Sr$_2$RhH$_5$ (I4mm) by r2SCAN => volume 14 Å³ per atom
α-tungsten trioxide (P4/ncc), uniaxial strain ∥ [100]: +3.6% by HSE06 => calculated smallest direct gap 1.598 eV [measured: unstrained WO3 (P21/c): smallest direct gap 3.5 eV (direct optical gap, photoelectrochemical)]
lithium orthovanadate (I-42m) by r²SCAN-L => formation energy -2.5 eV per atom
tricopper arsenide (Pm-3n) by LDA (remark: doubtful: it includes the strain energy of another functional's geometry) => formation energy 0.1 eV per atom [measured: Cu3As (phase not stated): formation enthalpy -11.7 kJ/mol (298 K)]
Fe$_5$Ni$_4$Si$_3$ (Imm2), 67% unlike-species pairs, Imm2 ordering by N12 => net magnetic moment 0.9 μB per atom
lutetium fluoride (Pm-3m), uniaxial strain ∥ [001]: +2.4% by PBEsol => calculated band gap 6.2 eV
KZnAs (P63/mmc) by r²SCANh => calculated band gap 1.2 eV
V$_5$Si (Cmmm) by PET-MAD-S 1.6 (machine-learned potential) => shear modulus (Hill average) 64.30 GPa, Young's modulus (Hill average) 171.9 GPa, Poisson's ratio (Hill average) 0.336, longitudinal speed of sound in a polycrystal 6.622 km/s, transverse speed of sound in a polycrystal 3.288 km/s, elastic Debye temperature 465.4 K
Sn$_3$Ge (I-42d) by HSE06 => density of states within about 0.2 eV of the Fermi level 0.420 states/eV per atom
MgTi$_2$B$_6$ (P6/mmm) by PBEsol => density of states within about 0.2 eV of the Fermi level 0.202 states/eV per atom, shear modulus (Hill average) 220.3 GPa, Young's modulus (Hill average) 498.0 GPa, elastic constant C11 591.3 GPa, elastic constant C12 74.91 GPa, elastic constant C13 73.77 GPa
Hf4ZrSnN8 (Amm2), -2.4% uniaxial strain along [010] by r2SCAN => calculated band gap 0.3 eV
Sr2IrO4 (P2/m) by SevenNet-0 (machine-learned potential) => lowest optical phonon at the zone centre (negative if imaginary) 54.38 cm⁻¹